Computed values

With r2SCAN meta-GGA, we obtain for YMg6Zn6 (space group Immm) a Re ε_r at 633 nm wavelength of -25 and an imaginary dielectric function ε_2(633 nm) of 32.
With r2SCAN meta-GGA, we obtain for SrAg6Sb2 (space group P4/mmm) a Re ε_r at 633 nm wavelength of -4.0 and an imaginary dielectric function ε_2(633 nm) of 8.5.